Simulation summary

| Crystal | Space group | Method | Theoretical least direct gap [eV] |
|---|---|---|---|
| La2SiN2S2 | P-1 | r²SCAN+rVV10 | 0.17 |
| TlCuCd$_{3}$Zn$_{7}$Co$_{2}$S$_{13}$ | Cm, no. 8 | HSE06 | 0.94 |